Computed values

W2Mo3S9Se [Cm, monoclinic], 2D sheet, 2-layer stack by rVV10 -> harmonic average of the effective mass of holes over crystal directions 1.000 m_e